Relaxed structures from a DFT study of a Ga vacancy near the interface of Al2SiO5 on GaN(0001)

They can include metastable forms and reference structures, such as a clean host or a free molecule. Learned potentials proposed many of the starting structures, and made any amorphous part.

A periodic cell (Al30Ga74H4N75O76Si15, charge +2, net moment 1 μB), relaxed in r2SCAN:
274
Lattice="11.4785 0 0 -0.4415 11.47 0 0.5053 -0.5656 23.5528" pbc="T T T"
N 0.477 1.647 0.019
N 2.672 3.921 0.021
N 8.022 5.577 0.024
N 9.407 10.904 0.045
N 3.61 0.821 0.062
N 0.999 10.121 0.069
N 4.184 9.061 0.271
Ga 8.493 0.748 0.505
Ga 5.388 1.429 0.544
Ga 7.574 3.735 0.542
Ga 1.428 5.338 0.532
Ga 9.914 6.001 0.544
Ga 10.702 3.004 0.604
Ga 0.623 8.284 0.579
Ga 5.962 9.902 0.635
Ga 2.231 2.126 0.665
Ga 4.4 4.207 0.653
Ga 6.927 7.006 0.671
Ga 9.023 9.114 0.665
Ga 2.789 10.474 0.692
Ga -0.312 11.379 0.716
N 4.302 7.822 0.974
N 3.847 7.748 2.328
N 8.519 0.728 2.476
N 5.424 1.482 2.504
N 7.632 3.775 2.496
N 4.541 4.568 2.505
N 1.486 5.344 2.501
N 9.866 6.063 2.51
N 0.611 8.363 2.529
N 0.135 -0.061 2.627
N 2.328 2.232 2.586
N 10.736 3.013 2.555
N 6.797 6.856 2.551
N 9.002 9.129 2.591
N 5.936 9.955 2.561
N 2.788 10.663 2.61
Ga 5.027 6.345 3.139
Ga 1.929 7.111 3.118
Ga 6.782 0.261 3.21
Ga 3.665 0.979 3.227
Ga 0.559 1.733 3.245
Ga 8.966 2.508 3.167
Ga 5.887 3.265 3.174
Ga 2.751 4.04 3.187
Ga 11.192 4.804 3.172
Ga 8.116 5.541 3.176
Ga 10.325 7.836 3.197
Ga 7.234 8.656 3.235
Ga 4.169 9.483 3.234
Ga 1.024 10.136 3.245
Ga 9.394 10.927 3.224
N 6.762 0.229 5.148
N 8.965 2.504 5.115
N 5.866 3.276 5.109
N 2.783 4.028 5.123
N 11.192 4.801 5.117
N 8.088 5.562 5.117
N 4.987 6.338 5.074
N 1.95 7.111 5.075
N 10.317 7.858 5.141
N 3.665 0.972 5.166
N 0.576 1.731 5.181
N 7.206 8.63 5.159
N 4.125 9.397 5.153
N 1.025 10.153 5.179
N 9.402 10.921 5.161
Ga 0.132 -0.056 5.833
Ga 8.531 0.731 5.804
Ga 5.426 1.497 5.795
Ga 2.341 2.249 5.818
Ga 10.73 3.021 5.779
Ga 7.639 3.773 5.766
Ga 4.544 4.555 5.762
Ga 1.477 5.324 5.762
Ga 9.864 6.071 5.765
Ga 6.754 6.835 5.767
Ga 3.689 7.609 5.793
Ga 0.607 8.368 5.802
Ga 8.983 9.129 5.803
Ga 5.886 9.91 5.817
Ga 2.785 10.659 5.836
N 8.53 0.72 7.742
N 5.413 1.495 7.73
N 10.729 3.011 7.723
N 7.63 3.765 7.708
N 4.531 4.551 7.704
N 1.469 5.318 7.707
N 9.861 6.068 7.701
N 6.732 6.829 7.706
N 3.676 7.598 7.727
N 8.967 9.119 7.745
N 11.602 -0.067 7.788
N 2.334 2.24 7.773
N 0.604 8.38 7.753
N 5.862 9.9 7.754
N 2.779 10.645 7.787
Ga 11.186 4.793 8.348
Ga 8.083 5.565 8.307
Ga 6.75 0.23 8.36
Ga 3.667 0.956 8.417
Ga 0.551 1.727 8.396
Ga 8.969 2.507 8.375
Ga 5.849 3.284 8.361
Ga 2.778 4.043 8.385
Ga 4.973 6.315 8.403
Ga 1.919 7.091 8.395
Ga 10.312 7.849 8.366
Ga 7.191 8.609 8.375
Ga 4.101 9.36 8.443
Ga 9.382 10.898 8.425
Ga 1.019 10.16 8.477
N 8.093 5.573 10.23
N 6.736 0.249 10.28
N 8.97 2.516 10.331
N 5.831 3.293 10.301
N 11.19 4.779 10.296
N 1.914 7.085 10.326
N 10.332 7.834 10.302
N 7.172 8.593 10.313
N 3.657 0.941 10.379
N 0.523 1.713 10.355
N 2.757 4.032 10.35
N 4.956 6.289 10.355
N 4.092 9.328 10.394
N 9.333 10.883 10.389
N 1.001 10.188 10.492
Ga 7.616 3.816 10.848
Ga 5.422 1.492 10.934
Ga 2.305 2.231 10.889
Ga 9.852 6.059 10.855
Ga 6.737 6.801 10.896
Ga 5.871 9.908 10.921
Ga 8.47 0.737 10.965
Ga 10.721 3.029 10.973
Ga 4.517 4.534 11.041
Ga 1.45 5.327 10.96
Ga 0.6 8.346 10.971
Ga 8.941 9.049 11.01
Ga 11.504 -0.046 11.051
Ga 3.658 7.549 11.124
Ga 2.834 10.622 11.131
H 9.091 8.762 12.501
O 6.005 10.351 12.639
O 7.577 3.83 12.695
O 9.796 5.673 12.698
O 6.834 6.404 12.678
O 8.367 1.076 12.836
O 5.462 1.822 12.796
O 2.245 2.076 12.752
O 0.938 8.203 12.798
O 11.085 0.366 12.903
O 11.118 3.161 12.88
O 4.157 4.175 12.894
O 1.177 5.481 12.853
O 3.553 7.099 12.897
O 3.288 10.516 12.913
Al 7.126 2.258 13.397
Al 0.616 1.769 13.511
Al 11.146 4.835 13.486
Al 8.192 5.435 13.498
Al 3.875 2.24 13.596
Al 2.124 6.694 13.789
Al 9.505 0.158 13.903
Si 6.424 10.068 14.134
O 8.112 10.081 14.079
Si 0.527 8.846 14.233
Al 6.35 7.038 14.29
Si 4.253 4.78 14.425
Si 2.853 10.831 14.417
O 1.316 10.236 14.475
O 8.131 7.036 14.612
O 5.912 8.634 14.648
O 10.473 8.931 14.551
O 3.46 0.936 14.715
O 5.528 5.611 14.85
O 8.714 4.468 14.876
Al 8.815 8.631 14.911
O 7.133 2.318 15.075
O 4.082 3.265 15.114
O 2.904 5.504 15.071
O 1.123 7.549 15.122
O 6.432 -0.314 15.215
O 0.757 1.67 15.185
O 11.174 5.221 15.272
O 9.718 0.688 15.508
O 3.509 10.277 15.88
Si 9.736 4.723 16.019
Si 6.628 2.375 16.544
Al 11.552 6.729 16.468
O 8.576 9.124 16.524
Al 0.972 0.736 16.561
Al 3.54 2.327 16.655
Al 5.113 11.064 16.695
O 5.25 1.49 16.849
O 10.049 3.326 16.847
O 1.7 3.482 16.902
Al 2.707 5 16.902
O 0.695 10.499 16.917
Al 9.432 1.359 17.022
O 9.682 6.07 16.967
O 6.565 3.844 17.157
O 2.6 0.934 17.302
Al 2.589 10.605 17.427
O 1.436 6.143 17.464
O 6.735 6.805 17.528
O 11.104 8.079 17.497
O 7.706 1.576 17.555
O 3.863 6.614 17.566
Al 11.669 3.188 17.675
O 3.921 3.836 17.703
O 6.474 10.138 17.829
O 11.242 1.343 17.883
Si 8.072 9.67 17.904
Si 0.341 9.365 18.04
Al 8.417 6.733 18.177
O 9.286 -0.32 18.297
Si 5.326 6.941 18.265
O 1.981 9.009 18.258
O 4.137 10.775 18.27
Al 5.483 4.025 18.471
Al 2.419 7.278 18.471
O 8.31 8.405 18.931
O 11.264 4.049 19.139
O 5.001 8.242 19.165
Al 10.694 0.116 19.259
O 8.738 5.286 19.278
O 5.431 5.6 19.312
Al 5.354 9.998 19.262
O 11.189 10.161 19.263
Al 7.456 1.753 19.401
O 9.109 2.508 19.446
Si 9.71 4.07 19.646
O 6.175 2.95 19.693
O 6.904 0.139 20.056
O 2.266 6.945 20.123
O 10.667 0.869 20.912
Al 5.715 5.926 21.006
O 1.399 2.519 21.243
O 2.362 4.673 21.247
O 9.427 7.392 21.236
O 5.397 9.858 21.178
O 1.815 -0.426 21.305
O 10.065 3.783 21.273
O 11.587 5.928 21.258
O 8.068 9.965 21.307
O 7.612 2.071 21.365
O 4.565 2.376 21.429
O 6.426 7.459 21.358
O 0.361 8.573 21.422
Al 9.412 2.124 21.512
Si 6.129 2.906 21.537
Al 0.44 4.212 21.472
Al 7.988 8.229 21.548
Si 6.716 10.801 21.496
Si 2.565 6.282 21.553
O 3.062 8.992 21.587
Al 0.844 0.933 21.707
Al 3.033 3.123 21.711
O 4.214 6.536 21.657
O 6.247 4.522 21.79
Si 10.916 7.272 21.772
Al 4.677 8.297 21.799
Si 1.593 9.546 21.852
H 4.071 0.26 22.593
H 8.53 5.044 22.556
H 9.918 10.288 22.577
N 2.164 6.461 23.229
N 7.178 -0.352 23.276
N 9.452 1.941 23.417
N 11.69 4.144 23.446
N 6.298 2.64 23.454
N 10.791 7.264 23.547
N 7.792 8.136 23.519

A periodic cell (Al30Ga74H4N75O76Si15, charge +3), relaxed in r2SCAN:
274
Lattice="11.4785 0 0 -0.4415 11.47 0 0.5053 -0.5656 23.5528" pbc="T T T"
N 3.622 0.912 0.033
N 0.483 1.664 0.006
N 2.685 3.955 0.035
N 8.034 5.601 0.047
N 7.251 8.691 0.037
N 9.41 10.91 0.025
N 1.015 10.147 0.061
N 4.208 9.209 0.236
Ga 8.523 0.774 0.481
Ga 5.416 1.467 0.525
Ga 7.6 3.763 0.542
Ga 1.444 5.369 0.534
Ga 9.913 6.028 0.541
Ga 10.714 3.022 0.591
Ga 0.648 8.307 0.573
Ga 8.985 9.104 0.608
Ga 6.049 9.968 0.601
Ga 2.795 10.583 0.625
Ga 2.224 2.166 0.662
Ga 4.419 4.217 0.657
Ga 6.869 7.007 0.681
Ga -0.317 11.39 0.696
N 4.657 7.201 1.324
N 4.119 8.325 1.318
N 8.529 0.725 2.46
N 5.436 1.463 2.491
N 10.737 2.992 2.548
N 7.649 3.763 2.503
N 4.553 4.484 2.526
N 1.488 5.316 2.52
N 9.901 6.057 2.519
N 0.615 8.366 2.538
N 2.32 2.236 2.586
N 6.888 6.827 2.604
N 9.009 9.141 2.571
N 5.951 9.969 2.558
N 2.767 10.696 2.563
N -0.303 11.405 2.614
Ga 5.139 6.223 3.088
Ga 6.804 0.268 3.212
Ga 3.667 1.004 3.218
Ga 0.559 1.719 3.246
Ga 8.97 2.49 3.168
Ga 5.913 3.224 3.183
Ga 2.765 4.02 3.212
Ga 11.166 4.753 3.185
Ga 8.164 5.515 3.196
Ga 10.274 7.851 3.197
Ga 7.251 8.646 3.218
Ga 4.186 9.621 3.184
Ga 1.023 10.146 3.243
Ga 9.399 10.922 3.213
Ga 1.586 6.991 3.329
N 4.964 6.33 5.021
N 6.754 0.218 5.147
N 8.959 2.486 5.116
N 5.866 3.259 5.117
N 2.773 4.011 5.143
N 11.182 4.781 5.13
N 8.091 5.54 5.135
N 10.304 7.848 5.146
N 7.2 8.622 5.149
N 4.104 9.365 5.083
N 3.663 0.957 5.157
N 0.571 1.718 5.182
N 1.89 7.081 5.171
N 1.016 10.14 5.176
N 9.396 10.912 5.156
Ga 6.749 6.826 5.746
Ga 11.599 -0.063 5.837
Ga 8.525 0.715 5.81
Ga 5.421 1.482 5.804
Ga 2.334 2.225 5.829
Ga 10.717 2.997 5.793
Ga 7.638 3.754 5.779
Ga 4.538 4.537 5.759
Ga 1.455 5.264 5.826
Ga 9.858 6.06 5.785
Ga 3.679 7.59 5.771
Ga 8.967 9.124 5.806
Ga 5.88 9.892 5.797
Ga 2.771 10.646 5.828
Ga 0.561 8.386 5.857
N 8.516 0.703 7.745
N 5.4 1.478 7.734
N 10.716 2.994 7.733
N 7.621 3.747 7.717
N 4.521 4.539 7.698
N 1.454 5.295 7.746
N 9.852 6.058 7.717
N 6.715 6.812 7.688
N 3.661 7.583 7.706
N 8.954 9.108 7.744
N 5.842 9.882 7.734
N 11.592 -0.081 7.789
N 2.325 2.221 7.78
N 0.582 8.374 7.786
N 2.769 10.626 7.776
Ga 8.066 5.55 8.308
Ga 6.737 0.21 8.362
Ga 3.657 0.936 8.423
Ga 0.539 1.711 8.406
Ga 8.955 2.487 8.387
Ga 5.838 3.269 8.364
Ga 2.774 4.02 8.401
Ga 11.165 4.774 8.373
Ga 4.96 6.302 8.4
Ga 1.907 7.08 8.404
Ga 10.286 7.839 8.391
Ga 7.176 8.592 8.364
Ga 4.089 9.342 8.437
Ga 9.371 10.885 8.429
Ga 1.008 10.154 8.494
N 8.075 5.556 10.23
N 6.72 0.227 10.286
N 8.953 2.497 10.341
N 5.815 3.277 10.302
N 11.174 4.766 10.312
N 1.898 7.077 10.333
N 10.305 7.826 10.325
N 7.161 8.575 10.299
N 3.642 0.921 10.384
N 0.509 1.698 10.362
N 2.747 4.015 10.357
N 4.939 6.276 10.351
N 4.081 9.311 10.386
N 9.323 10.875 10.386
N 0.99 10.175 10.502
Ga 5.407 1.477 10.934
Ga 2.291 2.214 10.895
Ga 7.599 3.799 10.851
Ga 9.831 6.046 10.862
Ga 6.721 6.788 10.893
Ga 5.859 9.884 10.918
Ga 8.456 0.715 10.972
Ga 10.705 3.012 10.981
Ga 4.505 4.52 11.046
Ga 1.441 5.314 10.963
Ga 0.579 8.333 10.985
Ga 8.918 9.048 11.02
Ga 11.49 -0.06 11.06
Ga 3.644 7.537 11.127
Ga 2.825 10.601 11.137
H 9.062 8.86 12.53
O 6.084 10.252 12.642
O 7.559 3.807 12.697
O 9.78 5.666 12.702
O 6.819 6.397 12.677
O 5.451 1.796 12.799
O 2.227 2.063 12.754
O 0.874 8.184 12.817
O 11.07 0.344 12.918
O 8.35 1.03 12.851
O 11.103 3.149 12.881
O 4.144 4.155 12.897
O 1.178 5.472 12.853
O 3.538 7.101 12.902
O 3.293 10.442 12.914
Al 7.114 2.229 13.4
Al 0.6 1.758 13.514
Al 11.143 4.829 13.471
Al 8.172 5.415 13.493
Al 3.859 2.217 13.599
Al 2.119 6.683 13.801
Al 9.492 0.123 13.92
Si 6.411 10.026 14.167
O 8.103 10.049 14.229
Al 6.324 7.017 14.293
Si 0.499 8.831 14.257
Si 4.241 4.755 14.429
Si 2.834 10.797 14.405
O 1.282 10.232 14.465
O 8.103 7 14.626
O 3.445 0.897 14.685
O 5.892 8.605 14.709
O 10.456 8.885 14.655
O 5.524 5.577 14.848
O 8.726 4.446 14.859
Al 8.795 8.571 15
O 7.147 2.305 15.081
O 4.059 3.243 15.121
O 2.905 5.502 15.079
O 1.135 7.552 15.143
O 6.376 -0.315 15.186
O 0.738 1.694 15.194
O 11.199 5.219 15.255
O 9.733 0.67 15.517
O 3.475 10.257 15.881
Si 9.76 4.738 15.977
Al 0.941 0.717 16.542
Si 6.619 2.382 16.543
Al 0.085 6.744 16.484
Al 5.501 -0.384 16.666
Al 3.5 2.366 16.693
O 8.56 8.844 16.699
O 10.073 3.34 16.809
O 5.239 1.506 16.85
Al 9.45 1.525 16.934
O 1.739 3.486 16.909
Al 2.727 5.032 16.915
O 9.696 6.086 16.916
O 0.668 10.484 16.922
O 6.571 3.856 17.147
O 2.57 0.935 17.286
Al 2.562 10.609 17.423
O 7.735 1.597 17.538
O 1.44 6.149 17.485
O 6.714 6.844 17.52
O 3.857 6.639 17.569
O 11.104 8.06 17.57
Al 11.698 3.196 17.665
O 3.937 3.869 17.717
O 6.454 10.133 17.806
O 11.211 1.355 17.863
Si 8.032 9.673 17.945
Al 8.414 6.765 18.066
Si 0.335 9.369 18.074
O 9.268 -0.398 18.341
Si 5.311 6.975 18.274
O 1.975 9.023 18.282
O 4.114 10.807 18.253
Al 5.503 4.061 18.471
Al 2.418 7.293 18.492
O 11.266 4.094 19.088
O 8.205 8.406 19.069
Al 10.674 0.132 19.244
O 8.762 5.357 19.233
O 4.985 8.286 19.166
O 5.437 5.636 19.316
Al 5.328 10.056 19.253
O 11.188 10.185 19.286
Al 7.474 1.785 19.381
O 9.11 2.572 19.428
Si 9.724 4.13 19.626
O 6.199 2.981 19.683
O 6.882 0.177 20.015
O 2.343 6.968 20.152
O 10.684 0.913 20.885
Al 8.059 8.319 20.912
Al 5.8 5.966 21
O 1.421 2.558 21.247
O 9.476 7.457 21.233
O 5.427 9.902 21.159
O 8.103 10.045 21.243
O 1.848 -0.399 21.299
O 10.091 3.828 21.252
O 2.403 4.711 21.271
O 11.612 5.953 21.252
O 6.509 7.523 21.255
O 7.634 2.068 21.351
O 4.597 2.433 21.431
O 0.414 8.585 21.409
Al 9.434 2.167 21.492
Si 6.168 2.943 21.523
Al 0.465 4.249 21.494
Si 6.741 10.855 21.466
Si 2.643 6.311 21.583
O 3.11 9.024 21.599
Al 0.863 0.959 21.687
Al 3.058 3.157 21.719
O 4.3 6.562 21.702
Al 4.746 8.33 21.749
O 6.345 4.553 21.756
Si 10.952 7.299 21.77
Si 1.63 9.57 21.841
H 4.086 0.368 22.564
H 8.52 5.076 22.58
H 9.913 10.292 22.556
N 7.206 -0.305 23.247
N 2.219 6.493 23.252
N 9.473 1.972 23.402
N 6.327 2.68 23.445
N 11.708 4.173 23.458
N 10.82 7.285 23.544

A periodic cell (Al30Ga74H4N75O76Si15, charge +3), relaxed in r2SCAN:
274
Lattice="11.4785 0 0 -0.4415 11.47 0 0.5053 -0.5656 23.5528" pbc="T T T"
N 0.492 1.647 0.006
N 2.69 3.921 0.028
N 8.082 5.566 0.018
N 9.422 10.909 0.024
N 3.629 0.845 0.055
N 1.027 10.124 0.075
N 4.202 9.065 0.241
Ga 8.521 0.759 0.49
Ga 5.412 1.44 0.535
Ga 7.602 3.74 0.539
Ga 1.457 5.343 0.535
Ga 9.951 6.007 0.542
Ga 10.721 3.005 0.595
Ga 0.657 8.285 0.578
Ga 9.016 9.11 0.607
Ga 6.055 9.928 0.62
Ga 2.236 2.131 0.665
Ga 4.419 4.19 0.651
Ga 7.021 7.007 0.652
Ga 2.803 10.514 0.689
Ga -0.304 11.379 0.704
N 4.348 7.917 0.943
N 4.01 7.825 2.186
N 8.516 0.728 2.463
N 5.421 1.49 2.497
N 10.73 3 2.549
N 7.635 3.773 2.494
N 4.531 4.557 2.502
N 1.474 5.327 2.515
N 9.871 6.063 2.513
N 6.801 6.838 2.537
N 0.606 8.367 2.537
N 5.919 9.975 2.549
N 0.129 -0.063 2.619
N 2.319 2.237 2.587
N 8.996 9.138 2.567
N 2.768 10.689 2.606
Ga 5.045 6.314 3.113
Ga 6.779 0.274 3.207
Ga 3.661 0.999 3.232
Ga 0.553 1.726 3.248
Ga 8.96 2.499 3.166
Ga 5.891 3.263 3.176
Ga 2.75 4.031 3.203
Ga 11.158 4.772 3.184
Ga 8.117 5.535 3.178
Ga 10.28 7.85 3.196
Ga 7.225 8.656 3.205
Ga 4.152 9.543 3.23
Ga 9.387 10.924 3.215
Ga 1.677 7.028 3.281
Ga 1.014 10.148 3.255
N 4.963 6.343 5.046
N 6.747 0.228 5.143
N 8.951 2.499 5.113
N 5.854 3.276 5.109
N 2.769 4.024 5.135
N 11.175 4.794 5.127
N 8.076 5.559 5.117
N 1.903 7.097 5.149
N 10.3 7.857 5.142
N 7.189 8.629 5.136
N 4.104 9.388 5.136
N 3.655 0.97 5.168
N 0.564 1.728 5.183
N 1.011 10.149 5.185
N 9.389 10.92 5.155
Ga 11.593 -0.055 5.838
Ga 8.517 0.726 5.805
Ga 5.415 1.495 5.801
Ga 2.329 2.24 5.829
Ga 10.712 3.009 5.789
Ga 7.628 3.77 5.77
Ga 4.532 4.554 5.763
Ga 1.453 5.287 5.81
Ga 9.847 6.07 5.776
Ga 6.738 6.837 5.756
Ga 3.678 7.607 5.794
Ga 0.565 8.386 5.846
Ga 8.96 9.13 5.799
Ga 5.873 9.906 5.809
Ga 2.769 10.659 5.843
N 8.511 0.715 7.741
N 5.398 1.489 7.734
N 10.712 3.005 7.73
N 7.615 3.759 7.71
N 4.516 4.548 7.703
N 1.45 5.308 7.737
N 9.845 6.066 7.709
N 6.713 6.824 7.695
N 3.657 7.593 7.725
N 8.949 9.117 7.74
N 5.845 9.893 7.745
N 11.588 -0.071 7.79
N 2.319 2.234 7.78
N 0.579 8.38 7.78
N 2.763 10.639 7.79
Ga 8.062 5.56 8.308
Ga 6.734 0.222 8.365
Ga 3.653 0.949 8.424
Ga 0.535 1.721 8.404
Ga 8.95 2.499 8.381
Ga 5.834 3.28 8.363
Ga 2.767 4.033 8.399
Ga 11.162 4.786 8.365
Ga 4.956 6.311 8.406
Ga 1.902 7.09 8.408
Ga 10.284 7.848 8.384
Ga 7.176 8.602 8.371
Ga 4.087 9.355 8.444
Ga 9.366 10.895 8.424
Ga 1.003 10.162 8.493
N 8.073 5.563 10.231
N 6.718 0.236 10.29
N 8.951 2.506 10.338
N 5.813 3.285 10.303
N 11.172 4.775 10.307
N 1.895 7.086 10.337
N 10.303 7.833 10.321
N 7.162 8.583 10.307
N 3.64 0.933 10.386
N 0.507 1.707 10.361
N 2.743 4.025 10.358
N 4.938 6.285 10.357
N 4.08 9.322 10.394
N 9.321 10.884 10.381
N 0.986 10.182 10.504
Ga 5.405 1.486 10.935
Ga 2.288 2.224 10.896
Ga 7.597 3.807 10.851
Ga 9.83 6.054 10.859
Ga 6.721 6.796 10.896
Ga 5.858 9.893 10.922
Ga 8.456 0.724 10.969
Ga 10.703 3.021 10.977
Ga 4.502 4.528 11.046
Ga 1.438 5.323 10.962
Ga 0.575 8.342 10.986
Ga 8.92 9.058 11.02
Ga 11.487 -0.052 11.057
Ga 3.642 7.546 11.13
Ga 2.821 10.612 11.137
H 9.081 8.882 12.529
O 6.082 10.254 12.649
O 7.56 3.809 12.698
O 9.78 5.67 12.701
O 6.821 6.401 12.68
O 5.45 1.801 12.803
O 2.226 2.066 12.757
O 0.87 8.193 12.82
O 11.069 0.346 12.917
O 8.351 1.031 12.851
O 11.104 3.154 12.881
O 4.144 4.16 12.898
O 1.178 5.478 12.855
O 3.538 7.11 12.906
O 3.289 10.466 12.917
Al 7.116 2.231 13.4
Al 0.598 1.761 13.514
Al 11.143 4.833 13.469
Al 8.173 5.417 13.493
Al 3.859 2.222 13.6
Al 2.121 6.686 13.805
Al 9.493 0.121 13.918
Si 6.412 10.025 14.172
O 8.105 10.046 14.234
Al 6.326 7.019 14.295
Si 0.5 8.836 14.262
Si 4.244 4.758 14.43
Si 2.831 10.808 14.41
O 1.282 10.238 14.472
O 8.106 7.001 14.629
O 3.442 0.909 14.7
O 5.893 8.605 14.715
O 10.459 8.887 14.667
O 8.727 4.447 14.859
O 5.527 5.579 14.851
Al 8.797 8.571 15.007
O 7.154 2.3 15.082
O 4.066 3.247 15.121
O 2.908 5.502 15.081
O 1.138 7.555 15.147
O 6.38 -0.317 15.193
O 0.735 1.688 15.194
O 11.199 5.222 15.255
O 9.735 0.664 15.517
O 3.476 10.26 15.882
Si 9.761 4.738 15.977
Al 0.939 0.706 16.539
Si 6.622 2.372 16.543
Al 0.088 6.742 16.485
Al 5.502 -0.392 16.669
Al 3.501 2.353 16.681
O 8.564 8.832 16.709
O 10.075 3.338 16.807
O 5.241 1.498 16.852
Al 9.452 1.529 16.926
O 1.739 3.48 16.901
Al 2.729 5.022 16.913
O 9.697 6.081 16.922
O 0.668 10.474 16.927
O 6.573 3.845 17.149
O 2.567 0.927 17.289
Al 2.562 10.603 17.427
O 7.739 1.587 17.538
O 1.443 6.141 17.483
O 6.716 6.842 17.529
O 3.861 6.633 17.578
O 11.109 8.05 17.582
Al 11.701 3.188 17.661
O 3.936 3.855 17.716
O 6.455 10.116 17.811
O 11.208 1.348 17.86
Si 8.034 9.659 17.955
Al 8.417 6.758 18.074
Si 0.339 9.361 18.082
Si 5.314 6.964 18.284
O 1.979 9.016 18.287
O 4.116 10.795 18.256
O 9.266 -0.414 18.355
Al 5.501 4.043 18.471
Al 2.418 7.283 18.494
O 11.271 4.081 19.088
O 8.208 8.394 19.081
Al 10.676 0.124 19.243
O 8.765 5.342 19.237
O 4.987 8.27 19.191
O 5.445 5.617 19.316
Al 5.332 10.046 19.255
O 11.196 10.181 19.293
Al 7.479 1.77 19.381
O 9.115 2.558 19.429
Si 9.729 4.116 19.626
O 6.206 2.969 19.687
O 6.884 0.164 20.019
O 2.34 6.958 20.154
O 10.691 0.898 20.887
Al 8.071 8.306 20.928
Al 5.81 5.94 21
O 1.426 2.536 21.239
O 9.493 7.442 21.226
O 5.434 9.886 21.156
O 8.11 10.036 21.248
O 1.865 -0.416 21.311
O 10.098 3.812 21.251
O 2.413 4.688 21.265
O 11.627 5.936 21.257
O 6.52 7.497 21.258
O 7.64 2.05 21.354
O 4.602 2.402 21.43
O 0.429 8.573 21.416
Al 9.441 2.15 21.493
Si 6.17 2.919 21.526
Al 0.475 4.228 21.488
Si 6.745 10.84 21.47
Si 2.65 6.289 21.578
O 3.126 9.005 21.621
Al 0.87 0.939 21.688
Al 3.063 3.13 21.713
O 4.305 6.54 21.678
Al 4.759 8.306 21.711
O 6.34 4.531 21.773
Si 10.967 7.286 21.768
Si 1.647 9.555 21.857
H 4.084 0.28 22.586
H 8.585 5.04 22.551
H 9.921 10.294 22.555
N 7.199 -0.341 23.258
N 2.234 6.469 23.252
N 9.477 1.953 23.402
N 6.329 2.651 23.446
N 11.724 4.149 23.451
N 10.832 7.269 23.542
N 7.791 8.127 23.55
